crystal	case	theory	remark	result
reaction Ir(MeCp)(chd)* → Ir(cyclo[C(CH2)CHCHCHCH])(chd)* + H* on Ir(111) precovered with 1.2 (MeCp) per nm²	1.61 nm² cell, chd: 1,3-cyclohexadiene	r2SCAN+rVV10//rev-vdW-DF2	the same calculation in rev-vdW-DF2 missed its lab check on clean surfaces' barriers; any barrier to entering the layer is left out	apparent activation energy relative to the gas-phase reactant -0.48 eV
reaction Ru(C2H5)Cp(CO)2* → Ru(C2H5)Cp(CO)* + CO* on Ru(0001) precovered with 3.1 C2H5 per nm²	in-plane cell area 1.59 nm²	RPBE//rev-vdW-DF2	the barrier may be too high, as the path starts above the reactants' lowest state	apparent activation energy relative to the gas-phase reactant 0.68 eV; ETS(covered) − ETS(clean), both relative to the gas phase 0.96 eV